Simulation summary

## BaCd2AgZn (Fmm2)
DFT-HSE06 results
density of states within about 0.4 eV of the Fermi energy: 0.549 states/eV per atom

## Rh3P2 (P-4m2)
SCAN results
density of states within about 0.4 eV of the Fermi energy: 0.519 states/eV per atom

## Sr7CaAs4 (R3m)
DFT-r2SCAN results
density of states within about 0.4 eV of the Fermi energy: 0.482 states/eV per atom

## Y2SbTe (C2/m)
GAM results
density of states within about 0.4 eV of the Fermi energy: 0.421 states/eV per atom

## NiPtSb2 (P-3m1)
OFR2 results
density of states within about 0.4 eV of the Fermi energy: 0.521 states/eV per atom

## FeIr3 (P4/mmm), (001) in-plane biaxial strain of +1.5%
PBEsol+SOC results
density of states within about 0.4 eV of the Fermi energy: 1.103 states/eV per atom
largest single-site spin moment (m_max): 2.361 Bohr magnetons
maximum magnitude of the site-projected orbital moment: 0.113 Bohr magnetons

## Ag5AuZn4 (C2)
DFT-HSE06 results
density of states within about 0.4 eV of the Fermi energy: 0.231 states/eV per atom

## WCdAl2 (I4/mmm)
vdW-DF3-opt2 results
density of states within about 0.4 eV of the Fermi energy: 0.211 states/eV per atom

## Rh5Cd (P4/mmm)
SOGGA results
density of states within about 0.4 eV of the Fermi energy: 1.219 states/eV per atom

## Ta3W2Mo (Cmmm)
DFT-r2SCAN results
density of states within about 0.4 eV of the Fermi energy: 0.658 states/eV per atom
highest Γ-point phonon frequency of the simulation cell: 233.4 cm-1
alloy formation enthalpy from the Cmmm parent compounds W5Mo and Ta5Mo: -116.5 meV/atom

## GeTe2 (I4/mcm)
AM05 results
remark: doubtful
density of states within about 0.4 eV of the Fermi energy: 0.321 states/eV per atom

## Zr2AgAuZn2 (Amm2)
OFR2 results
density of states within about 0.4 eV of the Fermi energy: 0.595 states/eV per atom

## La3Tl2Zn (P-3m1)
DFT (LDA) results
density of states within about 0.4 eV of the Fermi energy: 1.005 states/eV per atom

## WHfMo2S8 (P-6m2)
r²SCAN+D3(BJ)-ATM results
density of states within about 0.4 eV of the Fermi energy: 0.104 states/eV per atom

## La2Co5NiCu4 (Cmmm)
WC results
density of states within about 0.4 eV of the Fermi energy: 1.003 states/eV per atom
spin polarisation near the Fermi level: -57.53 %
largest single-site spin moment (m_max): 1.340 Bohr magnetons

## Ta4V4Al3Sn (P2/m)
r²SCAN+D3(BJ) results
density of states within about 0.4 eV of the Fermi energy: 0.739 states/eV per atom
alloy formation enthalpy from the Imma parent compounds TaVSn and TaVAl: -14.17 meV/atom